DFT results

formula	symmetry	case	theory	remark	²⁹Si a_iso [MHz]	axial spin-dipolar term b of the ²⁹Si A-tensor (A∥ = a_iso + 2b) [MHz]
4H-SiC	P6₃mc	hydrogen–oxygen complex (Hᵢ–O_C), 4H polytype, charge 0, spin 1/2, on the quasi-cubic site of C, about C1 symmetry, nucleus: Si with 4 C at 1.88 to 1.89 Å, 3.05 Å from the atom with the most spin	PBEsol on HSE06 geometries	this charge is never the stable one; rough, as it's sensitive to the k-mesh; the isotropic part lacks core polarization	-38.9	-0.60